Computed values

formula; space group; system; method; remark; result; lab value
TiCoNi2Al2; Amm2, orthorhombic; -; PBEsol; -; average DOS within approximately ±0.4 eV of the Fermi level 0.668 states/eV per atom; -
Pd3PtAl3Ge; R3; -; MACE-MPA-0 (machine-learned potential); -; E_form -0.83 eV per atom; -
Ag6AsPS6; R3, rhombohedral; -; PET-OMat-S (machine-learned potential); doubtful: it relaxed to a cell whose proportions differ from the given one's by over 8%; "G_Hill 5.93 GPa; E_VRH 16.51 GPa; highest zone-center phonon frequency of the computed cell 418.1 cm⁻¹; Ag3AsS3–Ag3PS3 mixing energy (R3c endmembers as reference) -0.256 meV/atom; Poisson's ratio from the Hill-averaged bulk and shear moduli 0.391; longitudinal acoustic velocity (polycrystalline average) 2.572 km s⁻¹"; -
Si3GeSn2 (100); I-4m2, tetragonal; slab thickness 6.2 Å, H-passivated; PBEsol; -; theoretical bandgap energy 0.96 eV; -
gamma-HMnO2; -; N substitutional on O (NO) (3-fold site), 1 of 16 replaced; r2SCAN; -; "M_tot per cell 1 μB; highest spin magnetic moment among all atomic sites 3.238 μB"; -
MgIn2Se4; R-3m, rhombohedral; -; rev-vdW-DF2; -; theoretical bandgap energy 0.27 eV; -
ZrN; -; (10-10) surface slab, roughly 8 Å in thickness, outermost N sites occupied by P; LDA; -; work function 5.20 eV; -
Mg3CuO4; Pm-3m, cubic; Ga substitutional on Cu (GaCu), 1 of 4 replaced; vdW-DF-C09; doubtful: it includes the strain energy of another functional's geometry; ΔE_sub -2.41 eV; -
InN; -; (110) film, about 11 Å thick, with Ga for the outermost In; PBEsol; -; ionization potential 5.57 eV; -
TaNb2Ru9; P-3m1; (0001) surface, 6.7 Å film; SevenNet-0 (machine-learned potential); -; surface energy per unit area 2.16 J/m^2; -
Li2AgPb (110); F-43m, cubic; 9.4 Å slab; PBEsol; -; average DOS within approximately ±0.2 eV of the Fermi level 0.386 states/eV per atom; -
CsPbBr3 (010); Pnma, orthorhombic; 4.5 Å slab; revPBE; -; theoretical bandgap energy 3.27 eV; -
NiAs-type PtPb (10-10); -; 3.8 Å slab; PBE; -; average DOS within approximately ±0.2 eV of the Fermi level 0.669 states/eV per atom; -
GaPO4 (110); C222_1, orthorhombic; 14.5 Å slab; PBE; -; ionization potential 8.26 eV; -
YGaAlN3; Cc; -; PET-OMat-S+D3(BJ) (machine-learned potential); -; E_form -1.26 eV per atom; -
ordered Mg0.5Zn0.5GeO3; R3, rhombohedral; neutral Ge vacancy defect (VGe) (site 1 of 2), pure-element reservoirs, 40-atom supercell; PBEsol+D3(BJ); doubtful: it includes the strain energy of another functional's geometry; defect formation energy 10.76 eV; -
CsLiCrO4; F-43m, cubic; -; PBE0; -; theoretical bandgap energy 5.03 eV; -
WSeS; -; sheet; PBEsol; doubtful; ionization potential 5.11 eV; -
Ba2FeNbO6; P4/mmm, tetragonal; -; WC; not the ground state; "average DOS within approximately ±0.4 eV of the Fermi level 0.227 states/eV per atom; electron spin polarization in an energy window around EF -36.72 %; highest spin magnetic moment among all atomic sites 3.298 μB"; -
CdAg (11-20); P-6m2, hexagonal; 9.0 Å slab; PBE+D3; -; work function 4.02 eV; -
HfSnS4; P2/m; -; rVV10; -; theoretical bandgap energy 0.00 eV; -
ordered Cd0.25Zn0.75O; P3m1, trigonal; neutral O vacancy defect (VO) (site 1 of 4), pure-element reservoirs, 32-atom supercell; LDA; doubtful: it includes the strain energy of another functional's geometry; defect formation energy 4.81 eV; -
CaI2; Pnnm, orthorhombic; -; r2SCAN; -; E_form -1.99 eV per atom; CaI2 (P-3m1): formation enthalpy -1.843 eV/atom (single crystal, 298 K)
In2O3 (100); C2/m, monoclinic; 19.3 Å slab; PBE; -; theoretical lowest direct bandgap 0.883 eV; In2O3 (Ia-3): optical gap 3.75 eV (undoped)
ordered Ba0.5Sr0.5O (11-20); R-3m, rhombohedral; 3.8 Å slab; HSE06@PBE; -; E_vac − E_CBM 1.12 eV; -
Ta2BP; R-3m, rhombohedral; -; r2SCAN; -; V/N 14.1 A^3/atom; -
TaWMo2N4; P3m1; -; PBEsol; -; average DOS within approximately ±0.4 eV of the Fermi level 0.342 states/eV per atom; -
W3Ge2Si4; Fmm2; neutral Ge-on-Si antisite (next to 5 Si and 5 W), 27-atom cell; r2SCAN; -; average DOS within approximately ±0.4 eV of the Fermi level 0.132 states/eV per atom; -
TiAl2; Cmmm; (010) surface, 6.0 Å film; RPBE; doubtful: it includes the strain energy of another functional's geometry; surface energy per unit area 1.54 J/m^2; -
ordered InTe0.25Se0.5S0.25; P3m1, trigonal; neutral Se antisite on the S site (SeS) (site 1 of 2), pure-element reservoirs, 48-atom supercell; r2SCAN+D4; -; defect formation energy 0.09 eV; -
Ni6In2BiSb; P2; neutral In vacancy (site 1 of 2), 30-atom cell; PBEsol; -; "mean outward relaxation of the nearest neighbours around the defect 0.108 Å; largest displacement of a host atom 0.745 Å"; -
Ba2ZrSnP2Cl2; -; sheet; PBE; doubtful; E_vac − E_CBM 3.11 eV; -